Simulation summary

compound; symmetry; case; method; remark; ΔE_sub [eV]
monoclinic Sr₃SiCl₂; C2/m; sulfur-on-chlorine substitution, 1 out of 10; r²SCAN+SOC; -; -0.3
beta-MoGe₂; I4/mmm; tantalum-on-germanium substitution, 1 out of 18; rev-vdW-DF2; doubtful: it includes the strain energy of another functional's geometry; 0.9
zircon-type ZrSiO₄; -; arsenic-on-oxygen substitution, 1 out of 32; DFT (PBEsol); -; 9.1
cubic InSr₃O; Pm-3m; cadmium-on-indium substitution, 1 out of 8; BEEF-vdW; doubtful: it includes the strain energy of another functional's geometry; 0.5